DFT results

crystal & space group & system & theory & remark & result \\
\hline
beta-Ga2O3 & C2/m & Al on Ga's site next to Zn on Ga's site, charge -1, on the Ga site with 6 O at 1.94 to 2.07 Å & r²SCAN & such values missed their lab check, which had only other elements & initial-state shift in Ga 2p core-electron binding energy (ΔCEBE) from its perfect-crystal value, for a single atom 2.7 Å from the defect center -0.44 eV; initial-state shift in Ga 2p core-electron binding energy (ΔCEBE) from its perfect-crystal value, for a single atom 4.1 Å from the defect center -0.28 eV; Ga 2p binding energy shift from the defect-free crystal in the initial-state approximation, for one atom 4.5 Å from the defect centre (lower value of 2 site types at this distance) -0.49 eV; initial-state chemical shift of the gallium 2p binding energy, referenced to the perfect lattice, for the atom with the higher value of 2 distinct kinds lying 4.5 Å from the centre of the defect -0.25 eV \\
GaN & - & In$_{Ga}$–Sc$_{Ga}$ pair, charge state 0 & r²SCAN & such values missed their lab check, which had only other elements & initial-state shift in Ga 2p core-electron binding energy (ΔCEBE) from its perfect-crystal value, for a single atom 4.0 Å from the defect center 0.05 eV; initial-state Ga 2p core-level binding-energy shift relative to the perfect crystal, averaged over 2 atoms 4.2 Å from the defect center -0.01 eV; initial-state Ga 2p core-level binding-energy shift relative to the perfect crystal, averaged over 2 atoms 4.6 Å from the defect center 0.01 eV; initial-state shift in Ga 2p core-electron binding energy (ΔCEBE) from its perfect-crystal value, for a single atom 4.7 Å from the defect center -0.01 eV \\
zinc-blende GaAs & F-43m & Ga on As's site next to a vacancy of As, charge -1 & r²SCAN & such values missed their lab check, which had only other elements; one k-point can split like atoms by about 0.3 eV & initial-state shift in Ga 2p core-electron binding energy (ΔCEBE) from its perfect-crystal value, for a single atom 3.8 Å from the defect center 0.26 eV; initial-state shift in Ga 2p core-electron binding energy (ΔCEBE) from its perfect-crystal value, for a single atom 4.1 Å from the defect center -0.75 eV \\